Computed values

formula	symmetry	system	experiment	method	result
BrClSr	R-3m, rhombohedral	+1% biaxial strain in (11-20), no Poisson relaxation	-	r²SCAN+D3(BJ)-ATM	theoretical smallest direct gap 5.461 eV
SrBiAsO6	P312	-	-	DD-r²SCANH	theoretical smallest direct gap 4.420 eV
ordered Hf0.5Zr0.5O2	I-4m2, tetragonal	at a pressure of 7.5 GPa	-	r2SCAN	theoretical smallest direct gap 4.926 eV
ordered In0.75Al0.25Sb0.25As0.75	Pmm2, orthorhombic	-	-	HSE12+SOC	theoretical smallest direct gap 0.808 eV; hole mass (harmonic mean over directions) 0.115 m_e
Al3BN4	P-43m, cubic	-	-	r²SCAN+D4	theoretical smallest direct gap 3.977 eV
AgAl2CuS4	I-42m, tetragonal	at the lattice parameters of AgCuAl2Se4	-	HSE06	theoretical smallest direct gap 2.050 eV
ordered Si0.5Sn0.25Ge0.25	Cc, monoclinic	-1% [001] uniaxial strain	-	LAK	theoretical smallest direct gap 1.043 eV
ZrSiO4	I41/amd	+4.5% biaxial strain in the (110) plane, other dimensions held	-	HSE06	theoretical smallest direct gap 6.109 eV
GaN3Sc2	P-3m1, trigonal	+1% biaxial strain in (0001), no Poisson relaxation	-	PBE0-1/3	theoretical smallest direct gap 4.612 eV
BiNa2O4Y	P2/m, monoclinic	-	-	evGW0@PBEsol	theoretical smallest direct gap 3.670 eV
I6Pb2Sn	R-3m, rhombohedral	-	-	vdW-DF3-opt1	theoretical smallest direct gap 1.818 eV
Mg2O3Zn	I4/mmm, tetragonal	at a pressure of 16 GPa	-	HSE03	theoretical smallest direct gap 5.670 eV
Cd2PbTe3	Pmn21, orthorhombic	-	-	HSE06	theoretical smallest direct gap 2.014 eV
rutile O2Sn	-	-1.2% [100] uniaxial strain	unstrained O2Sn (tetragonal, P42/mnm): band gap 3.6 eV	HSE06	theoretical smallest direct gap 2.890 eV
GaAl2As3	I-4m2	at 3 GPa	-	r2SCAN	theoretical smallest direct gap 1.844 eV
ordered In0.25Al0.75P	P3m1, trigonal	under +4.5% shear between [0001] and [1-100]	-	HSE06	theoretical smallest direct gap 2.459 eV